DFT results

(11-20) Li4Cu2AgAl surface in R-3m, 8.5 Å film / PBEsol / density of states within about 0.2 eV of the Fermi energy 0.388 states/eV per atom
GeHf4SnN8 in Pm / r2SCAN / calculated electronic band gap 1.54 eV
La2SSe2 in P-6m2, (11-20) surface, 9.3 Å film / r2SCAN / ionization potential (IP) 4.06 eV
(010) InGaAlAs3 surface in Imm2, 8.2 Å film / PBEsol / ionization potential (IP) 5.04 eV
(100) Pb2SnSe3 surface in Immm, 4.3 Å film / HSE06 / ionization potential (IP) 5.10 eV
(100) Sr2Pt2Cd surface in Immm, 6.8 Å film / r2SCAN / E_vac − E_F 3.16 eV
TaNO in C2/m / PBE (remark: doubtful: it includes the strain energy of another functional's geometry) / formation energy -2.02 eV/atom
NbMo2 in P-3m1 / AM05 / formation energy 0.32 eV/atom
(110) SbVSe4 surface in Imma, 5.2 Å film / PBEsol / mean distance to the closest neighbouring atom 2.391 Å / slab thickness d between the centres of the outermost atoms 3.123 Å / smallest interatomic separation 2.309 Å
MgHgTe2 in R3m, neutral Mg vacancy, 28-atom cell / r2SCAN / calculated largest gap near E_F 0.702 eV / calculated gap between the highest occupied and lowest unoccupied levels 0.000 eV
Bi2In2As3Br3 in Cm, 2D sheet, 3 layers / PBE+D3(BJ) / cleaving energy 0.51 J m⁻²
CaAgAs in P-62m / PBEsol / bulk modulus B_0 70 GPa